Simulation summary

Formula  Symmetry  Method  Result
La3CF5  C2/c  DFT-r2SCAN  elastic constant (C44) 45.4 GPa; elastic constant (C55) 35.3 GPa; elastic constant (C66) 35.9 GPa; elastic constant (C15) 0.2 GPa; elastic constant (C25) 2.1 GPa; elastic constant (C35) 0.1 GPa
Cs2NaTl3Cl6  C2/m  r2SCAN+rVV10 shifted to the HSE06 gap  onset of direct absorption at 1 per μm 4.62 eV; computed onset above band gap 0.29 eV; onset of direct absorption at 10 per μm 5.13 eV; direct absorption at 589 nm 0.00 per μm; efficiency of an ideal solar cell 0.5 μm thick by direct absorption 0.0 %